Calculated properties

- ThNi2 (0001) (P6/mmm) on beryllium telluride (111)B (F-43m), fit 2: r2SCAN+rVV10 with HSE06 band edges (remark: this method failed a lab check: a barrier's change between two metals on one substrate) Schottky barrier to the conduction band 1.97 eV, Schottky barrier to the valence band 0.418 eV
- tetragonal Hf4Pd [I4/mmm]: r2SCAN crystal density 13.19 g/cm^3, decomposition energy (negative if stable) 43 meV per atom, cohesive energy per atom 6.17 eV/atom, N(E_F) 0.90 per eV per atom
- Fm-3m Pd(110) on C2/c BiO2(100): r2SCAN+rVV10 (remark: this method failed a lab check: work of separation) separation work 1.17 J m⁻²
- lead sulfide (110) (Fm-3m)/barium titanate (100) (P4mm) interface: r2SCAN+rVV10 separation work 0.903 J m⁻², shortest distance across the interface 2.48 Å, interface dipole Δ -0.351 eV
- Cmmm BiTi8O7(010) on Fddd TiSi2(111): r2SCAN+rVV10 separation work 1.52 J m⁻², shortest distance across the interface 2.55 Å, work function of the film minus that of the substrate -1.34 eV
- In0.25Ga0.75As0.25Sb0.75/In0.0625Al0.75Ga0.1875Sb on GaSb(001): HSE06 with spin–orbit coupling conduction-band edge of the second layer above that of the first layer 0.772 eV, valence-band edge of the first layer above that of the second layer 0.222 eV, computed energy gap of the first layer 0.323 eV, computed energy gap of the second layer 1.32 eV
- MgRh2O4 (100) (Fd-3m)/gallium oxide (100) (C2/m) interface: r2SCAN+rVV10 separation work 1.45 J m⁻², shortest distance across the interface 1.93 Å, interface dipole Δ -0.138 eV
- gold (100) (Fm-3m) on nickel oxide (100) (Fm-3m): r2SCAN+rVV10 with HSE06 band edges (remark: this method failed a lab check: a barrier's change between two metals on one substrate) Schottky barrier to the conduction band 2.59 eV, Schottky barrier to the valence band 2.04 eV